## gaseous Pt(OAc), name: (acetato)platinum
CCSD(T)//ωB97X-D3(BJ) results
remark: not checked against measurements
vertical ionization potential: 8.45 eV
IP_ad: 7.98 eV
EA_v: 1.60 eV
adiabatic electron affinity (rearranged anion): 2.28 eV
vertical detachment energy of the rearranged anion: 2.90 eV

## amorphous Si2N2O functionalized with NH2 at 1.7/nm², OH at 3.4/nm² and NH at 3.4/nm², reaction O-H* + SnCl4 → O-SnCl3* + HCl, at a gas pressure of 10 Pa, in a 1.18 nm² simulation cell
transition-state theory on optB88-vdW//r2SCAN+rVV10 results
remark: r2SCAN+rVV10 missed its lab check on sticking probabilities; its edge-sharing tetrahedra may be unusually reactive; one patch of a glass that a learned potential made; the slab has a lower form; with estimated vibrations
common logarithm of the net per-site reaction rate in s⁻¹ at 150 °C, competition from other reactions ignored: 3.0
common logarithm of the net per-site reaction rate in s⁻¹ at 250 °C, competition from other reactions ignored: 2.2
common logarithm of the net per-site reaction rate in s⁻¹ at 350 °C, competition from other reactions ignored: 1.6
common logarithm of the net per-site reaction rate in s⁻¹ at 450 °C, competition from other reactions ignored: 1.1

## amorphous 5:1:3 indium-gallium-zinc oxide, O atom (bonded to 3 In and 1 Zn; 3.70 Å from the defect) at interstitial H (charge +1; as a hydroxyl; nearest metals In at 2.3 Å, In at 2.5 Å, In at 2.6 Å, Ga at 2.6 Å and In at 3.2 Å)
LAK on r2SCAN geometries results
remark: such values missed their lab check; a learned potential made the glass
¹⁷O NMR quadrupolar coupling parameter C_Q: 1.60 MHz

## cyclo[CH(SiH2)CHCHCHCH]_ads → cyclo[CH(SiH)CHCHCHCH]_ads + H_ads at the Co/Si-terminated CoSi2(110) surface
RPBE//rev-vdW-DF2 results
remark: the saddle has no imaginary mode on a rigid slab
energy barrier for the surface reaction from the adsorbed initial state: 0.41 eV

## HfN(100) slab with Hf/N termination and a NH adsorbate layer, simulation cell of 1.03 nm² in the surface plane
rev-vdW-DF2 results
remark: not checked against measurements; the surface itself rearranges; the program warned about an electronic state
ΔE_f per adsorbate at 3.9 nm^-2 vs. NH3(g) and H2(g), mean: -0.20 eV

## aqueous conversion of [Hf(C2H4NO2)2(OH)2(H2O)] (pentagonal bipyramidal, singlet, ligand bound by 2 amine N and 2 carboxyl O) to [Hf(C2H4NO2)(C2H5NO2)(OH)3] (octahedral, singlet, ligand bound by 1 amine N and 2 carboxyl O, protonated at amine N), balanced by liquid water; ligand, in any protonation state: glycinate
ωB97M-V/SMD//B3LYP-D4 with 12 explicit outer waters and a learned potential's vibrations results
remark: not checked against measurements; unsure by about 10 kJ/mol
standard Gibbs energy difference (products − reactants) at 25 °C: 11.0 kJ mol⁻¹

## reaction 20 CoSi2(s) + Co(iPr-amd)2(g) → Si3N4(s) + 21 CoSi(s) + 16 SiC(s) + 17 H2(g), iPr-amd: N,N'-diisopropylacetamidinate
rev-vdW-DF2 results
remark: this method missed its lab check, putting depositions too far uphill
electronic energy of reaction: -10.47 eV
ΔG_rxn (200 °C, each gas at 1 bar): -21.76 eV
ΔG_rxn (300 °C, each gas at 1 bar): -23.35 eV
ΔG_rxn (400 °C, each gas at 1 bar): -24.94 eV

## β-Si3N4(0001) with 6.0 NH2 and 6.0 NH per nm², band of the torsion of NH2 bonded to Mo (one mode per cell) at the reacting site after the step N-MoCl4* + NH3 → N-MoCl3(NH2)* + HCl (earlier: MoCl5 binds at N-H and loses Cl as HCl; one surface proton had also moved), 1.5 nm² cell
r2SCAN+rVV10 results
remark: such values missed their lab check in r2SCAN+rVV10; the product may have lower forms; less sure, as it couples to atoms that were held
harm. freq.: 529 cm^-1
harmonic wavenumber after deuteration (H → D): 380 cm^-1

## gas-phase dissociative electron attachment e⁻ + nOctSH → CH3CH2CH2CH2CH2CH2CH2CH2S + H⁻, parent molecule: 1-octanethiol
B2GP-PLYP-D3(BJ)//ωB97X-D3(BJ) results
remark: not checked against measurements
0 K thermochemical threshold energy: 3.05 eV

## polar orthorhombic (Pca21) ZrO2 with Ge on 6.25% of the cation sites, (001) film at -2% biaxial strain, one quasi-random Zr30Ge2O64 cell, uniform polarization reversal with the polar and spacer layers swapping roles
LDA results
remark: not checked against measurements
switching barrier E_b: 17.2 meV per formula unit
relative energy of the reversed state (initial state = 0, dopants not redistributed): 0.0 meV per formula unit
ferroelectric polarization P_s along c, half of the total reversal 2P_s: 53.6 μC/cm2

## bare MgO(100), etch step NF3(g) → F (on 1 Mg) + NF2 (on 3 Mg and 1 O) (NF3 breaking its N-F bond), 1.41 nm² cell
r2SCAN+rVV10 results
remark: charges from the smooth valence density
q_Bader(TS) summed over the atoms from the gas: -0.48 e
total Bader charge of the gas-derived atoms in the adsorbed product state: -1.00 e

## O vacancy decorated with H and F near the interface of amorphous HfO2 on amorphous InGaZn4O7, 0.6 angstroms inside the InGaZn4O7 (amorphous) from interface 1
TASK results
remark: one site in one model; one charge is only metastable; the same calculation in HSE06 missed its lab check
E_t − E_v (+2/+1), a-InGaZn4O7: 4.45 eV